{"formula": "In4As3Sb", "sg": "P-4m2", "case": "S substituting for As (site 2 of 2), 1 in 12", "xc": "r2SCAN+D3(BJ)", "calculated gap between filled and empty levels [eV]": 0.000}
{"formula": "K2HOCl", "sg": "P21/m", "xc": "r2SCAN+D3(BJ)", "remark": "doubtful", "hole mass (harmonic mean over directions) [m_e]": 3.503}
{"formula": "monoclinic W4Zn3MgO16", "sg": "P2", "case": "N at the O position (N(O)) (site 8 of 8), 1/32 substitution", "xc": "HSE06", "substitution energy [eV]": 5.0}
{"formula": "MgPd3P", "sg": "P21/m", "case": "(010) surface, 5.9 Å film", "xc": "PBEsol", "work function [eV]": 4.3}
{"formula": "orthorhombic CaCsBr3 (100)", "sg": "Cmcm", "case": "thickness t = 6.4 Å", "xc": "r2SCAN", "electron affinity [eV]": 1.2}
{"formula": "tetragonal Rh6MnTa", "sg": "P4/mmm", "case": "Nb at the Ta position (Nb(Ta)), 1/4 substitution", "xc": "r2SCAN", "density of states within about 0.4 eV of the Fermi level [states/eV per atom]": 0.887, "spin polarisation near the Fermi level [%]": 13.80, "net spin moment of the cell [μB]": 14.86, "largest spin moment on one atom [μB]": 3.946}
{"formula": "orthorhombic ZnSiO3 (010)", "sg": "Pnc2", "case": "thickness t = 14.4 Å", "xc": "optB88-vdW", "remark": "doubtful: it includes the strain energy of another functional's geometry", "surface energy [J/m2]": 1.4}
{"formula": "tetragonal GdSF", "sg": "P4/nmm", "case": "neutral F vacancy (V(F)), 24-atom supercell", "xc": "PBEsol", "mean outward shift of the defect site's first shell of neighbours [Å]": 0.002, "largest shift of a host atom [Å]": 0.086}
{"formula": "CaFeNiAs2", "case": "(100) film, about 8 Å thick", "xc": "PBEsol", "remark": "not the ground state", "magnetic moment [μB/atom]": 0.3}
{"formula": "tetragonal NiCoMn2 (100)", "sg": "I-4m2", "case": "thickness t = 7.0 Å", "xc": "PBEsol", "remark": "doubtful", "surface energy [J/m2]": 3.2}
{"formula": "orthorhombic Al4CO4", "sg": "Cmc21", "case": "Ge at the O position (Ge(O)) (site 2 of 3), 1/16 substitution", "xc": "RS-DDH", "remark": "doubtful", "calculated widest gap near the Fermi level [eV]": 1.498}
{"formula": "YRh2Pt", "sg": "C2/m", "case": "Al substituting for Pt (site 1 of 2), 1 in 9", "xc": "PBEsol", "density of states within about 0.4 eV of the Fermi level [states/eV per atom]": 0.700}
{"formula": "PdNiGa", "sg": "P4/nmm", "case": "Ge substituting for Ga, 1 in 8", "xc": "HSE06", "substitution energy [eV]": -0.3}
{"formula": "RuAuZn2", "sg": "P4/mmm", "case": "neutral Au-on-Ru antisite, 32-atom cell", "xc": "r2SCAN", "density of states within about 0.4 eV of the Fermi level [states/eV per atom]": 0.320}
{"formula": "orthorhombic Cu5PtSc6 (010)", "sg": "Cmmm", "case": "thickness t = 6.8 Å", "xc": "r2SCAN+SOC", "density of states within about 0.2 eV of the Fermi level [states/eV per atom]": 0.816}
{"formula": "Pt2ZnGa2", "sg": "P-3m1", "case": "Cu substituting for Zn, 1 in 6", "xc": "r2SCAN", "substitution energy [eV]": 0.7}
{"formula": "Y6As5Bi", "sg": "C2/m", "xc": "r2SCAN", "mean distance from As to its 6 nearest neighbours [Å]": 2.936}
{"formula": "Ir4Al", "sg": "I4/m", "case": "(101) surface, 9.7 Å film", "xc": "LDA", "work function [eV]": 5.2}
{"formula": "Au3AgCu2", "sg": "P4/mmm", "xc": "PBEsol", "lowest optical phonon at the zone centre (negative if imaginary) [cm⁻¹]": 54.17}
{"formula": "orthorhombic CuPt2 (100)", "sg": "Cmcm", "case": "thickness t = 3.8 Å", "xc": "MEAM (force field)", "surface energy [J/m2]": 1.9}
{"formula": "monoclinic PtTaSe3Te", "sg": "Cm", "case": "free-standing 2D crystal, thickness of 4 layers", "xc": "LDA", "density of states within about 0.2 eV of the Fermi level [states/eV per atom]": 0.560}
{"formula": "orthorhombic Pd4Te (010)", "sg": "Fdd2", "case": "thickness t = 6.6 Å", "xc": "r2SCAN", "work function [eV]": 4.5}
{"formula": "Pt5PdNi6", "sg": "Immm", "xc": "r2SCAN", "volume [Å³/atom]": 13}
{"formula": "monoclinic RbCl2F", "sg": "Cm", "xc": "PET-MAD-S 1.6 (machine-learned potential)", "lowest optical phonon at the zone centre (negative if imaginary) [cm⁻¹]": 54.66}